Computed values

Sn₂GeSiO₈ [#35] (under biaxial strain of +1% in the (001) plane) was studied in PBE, where its maximum first-shell bond length around oxygen equals 2.071 Å and its strain perpendicular to the (001) plane equals -0.570 %.
anti-Ruddlesden-Popper Ca₄P₂O was studied in PET-OMAD-S (machine-learned potential), where its lowest ω_opt(Γ) (< 0 if imaginary) equals 103.4 cm^-1.
Within PBE+D3, MgZnO₂ [#156] (under uniaxial strain of -0.8% in the [0001] direction) is found to have an electron band mass of 0.26 m_e.
Within PET-OMat-S (machine-learned potential), HfNbTiN3 [P3m1] is found to have a bulk modulus B of 264 GPa.
Within PBEsol, MoNiSi₄ [#166] is found to have a crystallographic density Dx of 5.197 g/cm³, a mean distance to the closest neighbouring atom of 2.335 Å, an a-axis length of 3.692 Å, a lattice parameter c of 21.67 Å and a mean distance between the molybdenum site and the 8 closest atoms of 2.555 Å.
Within PBEsol, WMoO6 [Cmm2] (+1.5% uniaxial strain along [010], other dimensions held) is found to have a calculated electronic band gap of 1.16 eV.
Within MEAM (force field), Fe2CoNi [R-3m] is found to have a bulk modulus B of 193 GPa.
Sc₂GeSiO₇ [#8] was studied in SevenNet-0 (machine-learned potential), where its volume per atom equals 12.3 A^3/atom.
A 2D slab of YVS₆ (+4.8% in-plane biaxial strain) was studied in LDA, where its calculated electronic band gap equals 0.00 eV.
Within r²SCAN, ZrMo₃N₄ [#164] (ordered P3m1 structure with 12% unlike-atom pairs) is found to have an a-axis length of 2.900 Å, a lattice parameter c of 11.52 Å, a crystallographic density Dx of 8.614 g/cm³ and a mean distance to the closest neighbouring atom of 2.186 Å.
Gd₂RhSi₃ [#194] was studied in PBE+U, where its magnetization M equals 0.00 μ_B/atom.
Within PET-OMAD-S (machine-learned potential), TiSi3C4 [P3m1] is found to have a formation energy of -0.19 eV per atom.
CoPd₃Si₄ [#6] (same cell size and shape as CoNi₃Si₄) was studied in PBE, where its mean distance to the closest neighbouring atom equals 2.273 Å and its mean distance between the palladium site and the 10 closest atoms equals 2.515 Å.
GaAlAsBi [#25] was studied in PBE, where its bulk modulus B equals 48 GPa.
Within LDA, MnTiO₂Br₂ [#25] (under uniaxial strain of -1% in the [100] direction) is found to have a volume per atom of 17.5 A^3/atom.
Within MS2, BaSrZr₂O₆ [#123] is found to have a calculated electronic band gap of 3.54 eV.